rVV10 predicts that a neutral titanium self-interstitial in WTiP2 (P-3m1, No. 164) (36-atom supercell, referenced to the pure elements) (remark: doubtful: it includes the strain energy of another functional's geometry) has a formation energy E_f of 4.0 eV.
PBEsol predicts that CaIrO3-type MgGeO3 has a formation energy of -2.1 eV/atom. As measured, MgGeO3 (phase not stated) has a formation enthalpy of -1208.3 kJ/mol (298 K).
MGGAC gives molybdenum-site tantalum (site 1 of 3) in Mo5W2C7 (P-6m2, No. 187) (20% Ta doping) a density of states within about 0.4 eV of the Fermi energy of 0.255 states/eV per atom.
HSE06 predicts that an AlZnNi4(100) slab (C2/m, No. 12) (t_film = 7.6 Å) has a theoretical E_gap of 0.0 eV.